First-principles data

## Ca4Sn6AlZn (space group P1)
optB88-vdW results
volume: 27.1 Å³/atom